1. amorphous SiO2 surface model (OH coverage = 4.1 nm⁻²), band of the antisymmetric deformation of CH3 bonded to N (4 modes per cell) at the reacting site after the step O-H* + O-Hf(C5H5)(NMe2)2* → (O)2Hf(C5H5)(NMe2)* + HNMe2 (earlier: HfCp(NMe2)3 binds at O-H and loses NMe2 as HNMe2), 1.5 nm² cell: r2SCAN+rVV10 (remark: such values missed their lab check in r2SCAN+rVV10; one small patch, and a learned potential made the glass; the product may have lower forms) harmonic wavenumber of the band's lowest mode 1469 cm-1, harmonic wavenumber of the band's highest mode 1510 cm-1, harmonic wavenumber (as seen by a field normal to the surface) 1504 cm-1, harmonic wavenumber (as seen by a field parallel to the surface) 1486 cm-1
2. bare Si(100), with buckled dimers (p(2×2)), band of the antisymmetric deformation of CH3 bonded to N (4 modes per cell) at the reacting site after the step SiMe3(NMe2) → SiMe3* + NMe2*, 1.2 nm² cell: r2SCAN+rVV10 (remark: the product may have lower forms) harmonic wavenumber of the band's lowest mode 1448 cm-1, harmonic wavenumber of the band's highest mode 1505 cm-1, harmonic wavenumber (as seen by a field normal to the surface) 1501 cm-1, harmonic wavenumber (as seen by a field parallel to the surface) 1471 cm-1